Calculated properties

We ran HSE06 hybrid DFT on a (11-20)-oriented surface of CsCrTe2 (R-3m, #166) (d_slab = 8.3 Å) and found that its largest local spin magnetic moment μ_spin is 3.603 μB.
When copper niobate (P-1, #2) is calculated with r2SCAN meta-GGA (remark: not the ground state), the largest local spin magnetic moment μ_spin is 0.692 μB.